DFT results

With r²SCAN+rVV10, we obtain for a (0001)-oriented surface of Ti<sub>13</sub>Se<sub>8</sub>S<sub>18</sub> (space group P-3m1, No. 164) an E<sub>surf</sub> of 0.18 J m⁻².
With r²SCAN, we obtain for a (01-11)-oriented surface of BeZrN<sub>2</sub> (space group P3m1, No. 156) (remark: may be polar) an E<sub>surf</sub> of 1.17 J m⁻².
With r²SCAN, we obtain for the (100) surface of HfTa2Nb2W12Os2 (space group Cmmm) an E<sub>surf</sub> of 3.16 J m⁻².
With r²SCAN, we obtain for a (011)-oriented surface of KHfO(AsO<sub>4</sub>) (space group Pna2<sub>1</sub>, No. 33) an E<sub>surf</sub> of 0.89 J m⁻².